Computed values

compound & symmetry & system & method & result \\
\hline
GaZnTiZr & I-4m2 & -3.6% biaxial strain in the (001) plane, other dimensions held & v2-sregTM & density of states within about 0.2 eV of the Fermi level 0.735 states/eV per atom; mean Fermi velocity 3.520 10⁵ m/s \\
MnFePtNi5 & Amm2 & - & hybrid DFT (HSE06) & energy of formation -0.36 eV/atom \\
SiGeS4 & I-4 & - & DFT (PBEsol) & mean electron mass 0.77 m_e \\
ε-Fe3N & - & spins up-up-down-down & DFT (PBEsol) & mean distance to the nearest neighbour 1.877 Å \\